First-principles data

Within HSE06 ΔSCF on r²SCAN geometries, the Si_Ga-V_Ga associate in InGaZnO4 (space group No. 10) (Ga and Zn ordered in rows, charge -2, atom: O with 1 Si at 1.60 Å and 2 Zn at 1.95 to 2.15 Å, 1.6 Å from the defect) (remark: such values missed their lab check) is found to have an oxygen 1s core-electron binding energy minus its value at the same site in the defect-free lattice of -0.77 eV and an O 1s core-level binding energy shift relative to the average over O sites in the perfect crystal of -0.49 eV.
An O atom (in a molecule with no bond to the surface; bonded to S) of intact adsorbed MeSO3H on OH-terminated α-cristobalite SiO2(101) bearing 4.9 single Si–OH groups per square nanometer (adsorbed at an areal density of 0.61/nm²) was studied in r²SCAN ΔSCF on r²SCAN+rVV10 geometries (remark: not checked against measurements), where its O 1s binding energy shift relative to O bonded to S in gas-phase methanesulfonic acid equals -0.59 eV, its initial-state part of the O 1s shift (relative to O bonded to S in gaseous MeSO3H) equals 0.09 eV and its final-state (screening) part of the O 1s shift (relative to O bonded to S in gaseous MeSO3H) equals -0.68 eV.